Calculated properties

At the RPBE//r²SCAN+rVV10 level, the etch step (*O)SiF3 + HF(g) + iPrOH(g) → *OH + CH3(CH(CH3)(OH))(g) + SiF4(g) (HF breaking the last Si-O back bond, with iPrOH as the proton's relay; once the site has reacted with 2 HF) on a-SiO2 with 4.1 surface OH sites per nm² (at the Si that starts bonded to F at 1.56, F at 1.57, F at 1.57 and O at 1.60 Å, whose 1.60 Å bond breaks, 1.45 nm² cell) (remark: not checked against measurements; one patch of a glass that a learned potential made; one site of one small amorphous model; the surface is metastable, as it has a lower form) shows a co-adsorption energy of the two reactant molecules (negative if bound) of -0.40 eV, a reaction energy from separated reactants to separated products of -0.48 eV, an adsorbed product complex energy with respect to the isolated reactants of -0.14 eV and an energy to remove the two co-adsorbed product molecules to the gas phase of -0.34 eV. According to ωB97M-V//r²SCAN+rVV10, the etch step (*N)2(*NH)Si(NH2) + HCl(g) + H2O(g) → (*N)2(*NH)SiCl + H2O(g) + NH3(g) (HCl replacing NH2, with H2O as the proton's relay) on β-Si3N4 (0001) slab with 6.0 surface NH2 and 6.0 surface NH per square nanometer (1.50 nm² cell) (remark: not checked against measurements; a proton is already shared or passed in the adsorbed state) has a co-adsorption energy of both molecules before reaction (negative if bound) of -1.62 eV.